First-principles data

| Formula | Space group | Method | Result |
|---|---|---|---|
| LaY6Pd3 | Cmc2_1 | DFT (r2SCAN) | V/N 28 Å^3/atom |
| Y4BiAs2Se | P2/m | r²SCAN+rVV10 | Bader volume averaged over Y sites 16.1 Å^3; Bader volume averaged over Bi sites 40.6 Å^3; Bader volume averaged over As sites 34.1 Å^3; Bader volume averaged over Se sites 33.9 Å^3 |
| Cs3Ga3V4O16 | P-1 | DFT (r2SCAN) | V 3d orbital occupancy per atom 2.9; occupied V 3d band centre relative to the VBM -3.19 eV; O 2p orbital occupancy per atom 4.8; occupied O 2p band centre relative to the VBM -2.25 eV |
| C4H12CuN10O8 | P21/c | r²SCAN+rVV10 | N 2p orbital occupancy per atom 3.2; occupied N 2p band centre relative to the VBM -6.44 eV; H 1s orbital occupancy per atom 0.5; occupied H 1s band centre relative to the VBM -7.83 eV |